Simulation summary

Task: estimate the DFT (r2SCAN) result for an extra Pt atom in hydrogenated amorphous silicon nitride (SiN:H) with 20% H (charge +1, mean over cells' lowest sites) (remark: this method missed its lab check; the glass is a bond-switching model).
Answer: shortest interatomic distance from Pt 1.56 angstrom